Simulation summary

Q: What does r2SCAN on a learned potential's geometries give for an excess nitrogen atom in a-Ti42Si8N50 (averaged over cells) (remark: exchange with the host's own atoms wasn't searched, and may be easier; a learned potential made the glass)?
A: The mean hop length along the easiest endless path is 1.2 Å.

Task: estimate the rev-vdW-DF2//r2SCAN+rVV10 result for Mo(CO)6 adsorbed on a full inhibitor layer of butylamine (bound by BuNH2 → C4H10N* + ½ H2; 6.1 per nm²) on clean (110) surface of tungsten (lateral cell area: 1.48 nm²) (remark: not checked against measurements).
Answer: molecular adsorption energy (negative if bound) -0.27 eV